First-principles data

formula  case  theory  remark  core-level C 1s binding-energy shift (relative to C bonded to 3 H and Pt in gaseous Pt(MeCp)Me3) [eV]
bare m-HfO$_{2}$($\bar{1}$11) surface  C atom (bonded to 3 H and Pt; one of 2 alike) of intact adsorbed Pt(MeCp)Me3, coverage 0.76 per nm²  PBEsol ΔSCF on r2SCAN+rVV10 geometries  not checked against measurements  -0.02